First-principles data

We ran PBE0-D3(BJ)//ωB97X-D3(BJ) on the gas-phase dissociative electron attachment e⁻ + SnMe3(OiPr) → SnMe3 + OiPr⁻ (remark: not checked against measurements) and found that its thermodynamic threshold (T = 0 K) is 1.76 eV.

When In₂Ca in P6₃/mmc, hexagonal (DFT-r2SCAN optimised crystal structure) is calculated with LAK, the ⟨v_F⟩ is 6.55 ×10⁵ m/s.

When the aqueous cleavage of the Sn-O bond of Sn(OH)3-OIn(OH)2(H2O) (a cluster model of an oxide of In, Ga, Zn or Sn, such as IGZO or ITO) by HF with H3O⁺ (1 M pre-complexed etchant, +3 explicit H2O, new metal-ligand bond forms first) is calculated with PBE0-D3(BJ)/SMD//B3LYP-D4 (remark: this method missed its lab check; includes the metal's uptake of water; the metal may hold too few waters; forms with a further bridge, which can be much lower, were left out), the reactant-complex free energy at 25 °C, referenced to the free reactants is -130.2 kJ mol⁻¹, the activation free energy from the separated reactants to the first transition state (Sn–F bond formation) at 25 °C is -104.5 kJ mol⁻¹, the Gibbs free energy of the intermediate (bond intact, new non-water ligand on the metal) relative to the separated reactants at 25 °C is -157.1 kJ mol⁻¹, the Gibbs free energy change ΔG on going from the separated reactants to the second TS (Sn–O scission) at 25 °C is -106.1 kJ mol⁻¹ and the G(product complex) − G(separated reactants) at 25 °C is -118.1 kJ mol⁻¹.

When Al₂Pd in Fm3̄m, cubic (DFT-r2SCAN optimised crystal structure) is calculated with LAK + Boltzmann transport with a constant relaxation time (remark: the same calculation in r2SCAN missed its lab check on Hall coefficients for a constant mean free path), the ordinary R_H at 295 K (low-field limit, negative if electron-like) is 0.707 ×10⁻¹⁰ m³/C.

When gaseous Ta(CH2Ph)Cl4 (name: (benzyl)tetrachlorotantalum) is calculated with ωB97X-D3(BJ), the Ta–C interatomic distance (central atom to ligand) is 2.165 Å, the shortest Ta–Cl bond length (central atom to ligand) is 2.285 Å, the longest Ta–Cl distance from the central atom to a ligand is 2.325 Å, the narrowest C–Ta–Cl angle is 87 degrees, the widest C–Ta–Cl angle is 123 degrees and the smallest Cl–Ta–Cl bond angle is 88 degrees.

When scandium monosilicide in Cmcm, orthorhombic (0.2 at.% Sc-rich) is calculated with RPBE + dilute-defect thermodynamics (remark: the same calculation in r2SCAN missed its lab check on diffusion in compounds; a lower path may exist), the total effective barrier to diffusion via V_Si in the a direction at 300 °C, formation and migration included is 4.02 eV, the effective activation energy for diffusion along a via the Si antisite-vacancy pair at 300 °C (formation + migration) is 10.67 eV and the effective activation energy for divacancy-mediated diffusion along the a axis at 300 °C (formation + migration) is 4.95 eV.

We ran r2SCAN on Sn on Li's site in ferroelectric LiNbO3 in R3c and found that its Bader charge on Sn for defect charge state q = +3 is 2.58 e and its Bader charge on Sn for defect charge state q = +1 is 1.58 e.

When Ge_{Si}–Al_{Si} in alpha-quartz silicon(IV) oxide in P3₂21, trigonal (charge 0, spin 1/2, about C1 symmetry, nucleus: O with 1 Si at 1.62 Å and 1 Ge at 1.71 Å, 2.82 Å from the atom with the most spin) is calculated with HSE06 (remark: HSE06, which gave the structure, may spread the hole too far), the isotropic hyperfine parameter a for ¹⁷O is 1.00 MHz, the electron–nuclear dipolar coupling constant T for ¹⁷O (A∥ = A_iso + 2T) is -6.24 MHz, the ¹⁷O C_Q is -7.02 MHz, the η is 0.40, the spin density integrated over the atom's Voronoi cell is 0.032 electrons and the p-projected spin magnetization within the atom's PAW sphere is 0.030 electrons.

We ran HSE06 ΔSCF on r2SCAN+rVV10 geometries on a C atom (bonded to 2 O and C, and to O of the surface) of intact adsorbed CF3COOH on amorphous HfO₂ bearing 6.7 OH groups per square nanometer (surface coverage 0.84 nm⁻²) (remark: its lab check passed, but had no case like this; one small patch, and a learned potential made the glass; at best metastable, as a reacted form is lower; a bond of the surface opens) and found that its E_B(C 1s) (adsorbate-free surface E_vac = 0, calibrated to one experimental line) is 294.26 eV.

We ran r2SCAN on Er on Al's site in α-Al2O3 in R-3c and found that its minimum Er–O interatomic distance in charge state +1 is 2.05 Å and its off-center distance of the Er dopant, charge state +1 is 0.32 Å.

We ran RPBE//r2SCAN+rVV10 on the reaction ZrBr* + F* + HBr(g) → ZrBr2* + HF(g) at a top Zr atom (originally bonded to 6 F) on ZrF₄(1̄11) in the β phase (simulation cell with a 1.80 nm² cross-section parallel to the surface) (remark: not checked against measurements; a state may be metastable) and found that its reaction energy for uptake of the ligand is 0.86 eV.

When a perovskite cell of 8 BaTiO₃ units with 3 of its titanium atoms replaced by hafnium (unstressed Cm phase, single quasi-random configuration, pseudocubic frame with a ≤ b ≤ c) is calculated with PBEsol (remark: not checked against measurements), the a is 4.027 Å, the unit-cell edge length b is 4.080 Å, the c is 4.080 Å, the formula unit volume V_fu is 67.04 Å^3, the mean interoctahedral B–X–B bond angle is 174.0 degrees and the max. cell-angle deviation from 90° is 0.2 degrees.